Calculated properties

Formula	Symmetry	Case	Theory	Remark	Result
gaseous Fe(C4H6)	-	name: (butadiene)iron	binary-encounter-Bethe (BEB) theory on Hartree-Fock orbitals with an ωB97M-V threshold	not checked against measurements; its ionization threshold is unsure; Hartree-Fock's electronic state may differ from DFT's	maximum total electron-impact ionization cross section 13.0 Å²; electron energy at the ionization cross section maximum 72 eV
amorphous HfO2 with 6.7 OH per nm²	-	(cyclopentadienyl)tris(dimethylamido)hafnium adsorbed on a full inhibitor layer of butylphosphonic acid (bound by BuPO3H2 + OH* → PC4H10O3* + H2O; 3.3 per nm²), 1.19 nm² cell	ωB97M-V//r2SCAN+rVV10	not checked against measurements; one patch of a glass that a learned potential made	molecular adsorption energy (negative if bound) -0.98 eV
a 4-atom In cluster on a free monolayer of MoS2, with one top S in 16 missing	-	unreacted with the surface	PBEsol	the same calculation in r2SCAN+rVV10 missed its lab check; the flat form isn't level	energy of the heaped or upright form less the flat-lying form 0.39 eV
gas-phase reaction CrBr2 → CrBr + Br	-	-	a collision-limit estimate on ωB97M-V//PBE0-D3(BJ)	not checked against measurements	upper bound on log10(k∞/s⁻¹) at 200 °C -17.1; upper bound on log10(k∞/s⁻¹) at 300 °C -11.4; upper bound on log10(k∞/s⁻¹) at 400 °C -7.4
orthorhombic dinickel silicide	Pnma, orthorhombic	Ge<sub>Si</sub>	r2SCAN + defect scattering theory	not checked against measurements	Δρ<sub>0</sub>,avg/c in the dilute limit 0.372 μΩ cm per at.%; dilute-limit defect resistivity per at.% for current along a 0.363 μΩ cm per at.%; Δρ<sub>0</sub>,b/c in the dilute limit 0.354 μΩ cm per at.%; specific residual resistivity along the c axis (dilute limit) 0.400 μΩ cm per at.%
gaseous SF5Cl	-	name: chloropentafluorosulfur	binary-encounter-Bethe (BEB) theory on Hartree-Fock orbitals with an ωB97M-V threshold	not checked against measurements	electron energy at the ionization cross section maximum 110 eV
the gas-phase ion-pair formation e⁻ + Ge(OH)(dmamp) → Ge(OH)⁻ + dmamp⁺ (rearranged) + e⁻	-	dmamp: 1-dimethylamino-2-methyl-2-propoxo	ωB97M-V//ωB97X-D3(BJ)	not checked against measurements	thermochemical onset at 0 K 8.61 eV
Si-O bond breaking (Hf silicate cluster: Si(OH)<sub>3</sub>-OHf(OH)<sub>3</sub>, etchant: HF + H<sub>3</sub>O⁺, solvent: water)	-	3 additional explicit water molecules, 1 M preassociated etchant, associative pathway	PBE0-D3(BJ)/SMD//B3LYP-D4	this method missed its lab check; a structure keeps a stray imaginary mode; includes the metal's uptake of water; the metal may hold too few waters; forms with a further bridge, which can be much lower, were left out	activation free energy ΔG‡ from the isolated reactants to TS1 at 25 °C (H transfer with formation of the Si-F bond) -32.0 kJ mol⁻¹